Simulation summary

InGaAlAs3 (space group P1) | GGA-PBE | calculated largest energy gap near the Fermi level 0.217 eV | calculated gap between the highest occupied and lowest unoccupied levels 0.217 eV